Simulation summary

1. reaction Ru(PhEt)(chd)* → Ru(cyclo[C(CHCH3)CHCHCHCHCH])(chd)* + H* on Ru(0001) precovered with 5.0 H per nm², 1.59 nm² cell, PhEt: ethylbenzene, chd: 1,3-cyclohexadiene: harmonic transition-state theory on RPBE//rev-vdW-DF2 (remark: the search may have missed a lower arrangement of the layer; any barrier to entering the layer is left out; may be too fast, as any rise to the separated fragments isn't counted) log10 of the reactive sticking probability at 300 °C, assuming no blocking by the layer -12.4
2. the reaction Al(C2H5)3* → Al(C2H5)2* + C2H5* on Al/Ni-terminated NiAl(110) precovered with 4.3 CO per nm², 0.94 nm² cell: harmonic transition-state theory on r²SCAN+rVV10//rev-vdW-DF2 (remark: the same calculation in rev-vdW-DF2 missed its lab check on clean surfaces' barriers; may be too fast, as any rise to the separated fragments isn't counted) log10 of the reactive sticking probability at 300 °C, assuming no blocking by the layer 0.0
3. reaction Mo(CH2CHCH2)Cp(CO)2* → Mo(CH2CHCH)Cp(CO)2* + H* on Mo(110) precovered with 2.9 CH2CHCH2 per nm², in-plane cell area 1.75 nm²: harmonic transition-state theory on rev-vdW-DF2 (remark: this method missed its lab check on clean surfaces' barriers; the layer rearranges into a higher form than its reference, and a lower one may exist; the search may have missed a lower arrangement of the layer; only an estimate, as no saddle converged; may be too fast, as any rise to the separated fragments isn't counted) log10 of the reactive sticking probability at 300 °C, assuming no blocking by the layer 0.0
4. the reaction Ir(EtCp)(cod)* → Ir(cyclo[C(CHCH3)CHCHCHCH])(cod)* + H* on Ir(111) precovered with 1.2 (EtCp) per nm², 1.61 nm² cell, cod: 1,5-cyclooctadiene: harmonic transition-state theory on rev-vdW-DF2 (remark: this method missed its lab check on clean surfaces' barriers; the barrier may be too high, as the path starts above the reactants' lowest state; any barrier to entering the layer is left out; may be too fast, as any rise to the separated fragments isn't counted) log10 of the reactive sticking probability at 300 °C, assuming no blocking by the layer -1.2
5. reaction Cu(dmap)2* → Cu(dmap)* + dmap* on Al-terminated θ-CuAl2(001) precovered with 15.9 Al per nm², 1.83 nm² cell, dmap: 1-dimethylamino-2-propoxide: harmonic transition-state theory on RPBE//rev-vdW-DF2 (remark: the surface itself rearranges; may be too fast, as any rise to the separated fragments isn't counted) log10 of the reactive sticking probability at 300 °C 0.0
6. C₂H₂(ads) → 2 CH(ads) on Rh(111) with 11.9 preadsorbed O atoms per nm², in-plane cell area 1.01 nm²: harmonic transition-state theory on RPBE//rev-vdW-DF2 (remark: the layer rearranges into a higher form than its reference, and a lower one may exist; any barrier to entering the layer is left out) log10 of the reactive sticking probability at 300 °C, assuming no blocking by the layer -12.3
7. reaction H2* → 2 H* on Si-terminated tetragonal MoSi2(112) precovered with 14.5 O per nm², in-plane cell area 1.24 nm²: harmonic transition-state theory on RPBE//rev-vdW-DF2 (remark: the layer has a lower arrangement that the search missed; the surface itself rearranges; may include a further rebuilding of the surface) log10 of the reactive sticking probability at 300 °C, assuming no blocking by the layer -14.2